compound, space group, system, functional, remark, result, measured
Rh6IrSc, "Fm-3m, No. 225", -, r2SCAN+SOC, -, average DOS within approximately ±0.4 eV of the Fermi level 0.873 states/eV per atom, -
Bi2SnCdCu2, "P-4m2, No. 115", -, MACE-MPA-0 (machine-learned potential), -, V/N 24.2 Å³ per atom, -
TiGeN2O, "Cc, No. 9", -, r²SCAN, -, electron effective mass 2.15 m_e, -
CrMn2CGe, "I4/mcm, No. 140", "(100) facet, 10.4 Å film", r²SCAN, doubtful: it includes the strain energy of another functional's geometry, surface energy per unit area 1.50 J/m², -
Cu2La2O5, "Pbam, No. 55", "Zn atom occupying a Cu lattice site (ZnCu), 1 in 8", r²SCAN, doubtful: the result may have an error that comes from the set-up or the analysis, average bond length at the dopant site (4 nearest neighbors) 1.991 angstrom, -
CoSn8, P-62m, "(10-10) surface, 20.8 Å film", GGA-PBEsol, -, average DOS within approximately ±0.2 eV of the Fermi level 0.523 states/eV per atom, -
SiC, "P3m1, No. 156", "Zn atom occupying a Si lattice site (ZnSi) (site 4 of 5), 1 in 20", HSE, doubtful, theoretical widest band gap in the vicinity of the Fermi level 1.314 eV; total magnetization of the cell 0.500 μ_B; max. atomic spin moment m_s 0.089 μ_B, undoped SiC (3C): band gap = 2.3 eV (indirect; same value listed for 0 K and room temperature)
Al3In4Sb7, "Cm, No. 8", "neutral missing Sb atom (VSb) (site 3 of 7), 42-atom cell", HSE, -, theoretical widest band gap in the vicinity of the Fermi level 0.606 eV; theoretical HOMO-LUMO gap 0.000 eV, -
Au4Pd2Ti, "C2/m, No. 12", -, PET-OMAD-S (machine-learned potential), -, bulk modulus K 176 GPa, -
LaCu4P3, P4/mmm, "neutral O interstitial, 32-atom cell", SOGGA, -, average DOS within approximately ±0.4 eV of the Fermi level 0.355 states/eV per atom, -
Ga4Pt2RhBa, "R-3m, No. 166", "(10-10) facet, 6.1 Å film", HSE, -, E_vac − E_F 3.78 eV, -
half-Heusler TaCoSn, F-43m, "Hf substituting for Ta, 1 in 8", GGA-PBEsol, -, theoretical widest band gap in the vicinity of the Fermi level 0.961 eV; theoretical HOMO-LUMO gap 0.000 eV, -
C40 VSi2, -, "(11-20) facet, 9.8 Å film", rMS-RPBEl, -, theoretical bandgap energy 0.00 eV, "bulk VSi2 (P6222): band gap = 0 eV (a metal, no gap)"
Zn2PdAg3Mg2, "Fmmm, No. 69", -, SG4, doubtful: the cell and its end members may not have kept one structure, mixing energy relative to MgAg2Zn and MgPd2Zn in the P4/mmm structure 14.08 meV per atom, -
CuAgS6, "P-1, No. 2", -, rVV10, -, average DOS within approximately ±0.4 eV of the Fermi level 0.328 states/eV per atom, -
AgMgF4, "P21/c, No. 14", "(001) facet, 5.4 Å film", r2SCAN+SOC, doubtful: it includes the strain energy of another functional's geometry, surface energy per unit area 0.56 J/m², -
PtMn3, "Pm-3m, No. 221", "(311) facet, 5.4 Å film", GGA-PBEsol, doubtful, ⟨d_NN⟩ 2.492 angstrom; film thickness t from the outermost nuclear positions 4.743 angstrom; shortest interatomic contact 2.430 angstrom, -
Zr3ZnIn2, P4/mmm, "(110) surface, 4.4 Å film", HISS, -, E_vac − E_F 3.86 eV, -
Hf4GaAsN2, P-6m2, "(11-20) surface, 8.2 Å film", HSE, -, E_vac − E_F 3.43 eV, -
Ag3Au8, "C2/m, No. 12", "(100) facet, 4.4 Å film", PET-OMat-S (machine-learned potential), -, surface energy per unit area 0.90 J/m², -
Sn2Cu, "Fm-3m, No. 225", "(111) facet, 7.4 Å film", HSE, doubtful, average DOS within approximately ±0.2 eV of the Fermi level 0.282 states/eV per atom, -
Ni3AgLa2As4, "P-4m2, No. 115", -, PBEsol+DMFT, -, largest screened d-shell local moment in the paramagnetic phase 0.120 μ_B; largest instantaneous d-shell moment m_inst 0.994 μ_B; mass enhancement m*/m 1.270, -
B2 RuTi, "Pm-3m, No. 221", -, rev-vdW-DF2, -, average DOS within approximately ±0.4 eV of the Fermi level 0.316 states/eV per atom, -
NiVP, "P-62m, No. 189", "neutral missing vanadium atom (Va_V), 27-atom cell", r²SCAN, -, average DOS within approximately ±0.4 eV of the Fermi level 0.779 states/eV per atom, -
Mg8N4H3F, R-3m, -, r²SCAN, -, E_onset (α = 10 μm⁻¹) 3.607 eV; R(589 nm) 14.78 %; RI at 589 nm 2.249; extinction coefficient k at 589 nm 0.021; RI at 193 nm 2.031; extinction coefficient k at 193 nm 1.224, -
SnNaF2Br, "P21/m, No. 11", -, GGA-PBEsol, -, theoretical minimum direct energy gap 3.153 eV, -
AlPtTa, "F-43m, No. 216", "neutral antisite Al on the Pt sublattice (AlPt), 24-atom cell", optB88-vdW+SOC, doubtful, total magnetization of the cell 0.108 μ_B; max. atomic spin moment m_s 0.012 μ_B, -
IrRbTe2, "R-3m, No. 166", "(11-20) facet, 10.3 Å film", SCAN, -, IP 3.39 eV, -
TiNbCSn, P-3m1, "neutral Ti-on-Nb antisite, 32-atom cell", r²SCAN, -, mean outward NN displacement Δr around the defect -0.042 angstrom; largest host-atom relaxation distance 0.042 angstrom, -
Co6V7, -, "(10-11) slab, about 8 Å thick, with Ni for the outermost Co", r²SCAN, "doubtful: the cells may differ in a second way, such as a distortion that only some of them made, so their differences needn't come from the stated change", average DOS within approximately ±0.2 eV of the Fermi level 0.980 states/eV per atom; spin polarization near E_F -7.44 %; max. atomic spin moment m_s 1.794 μ_B, -
ZrTiO, "P3m1, No. 156", -, HSE, -, average DOS within approximately ±0.4 eV of the Fermi level 0.270 states/eV per atom; arithmetic mean of the Voigt and Reuss shear moduli 115.0 GPa; Hill Young's modulus E_H 286.3 GPa; second-order elastic constant C11 343.9 GPa; second-order elastic constant C12 91.04 GPa; second-order elastic constant C13 118.8 GPa, -
Si2GeN4, "P21/m, No. 11", "(010) facet, 5.9 Å film", GGA-PBEsol, -, surface energy per unit area 2.53 J/m², -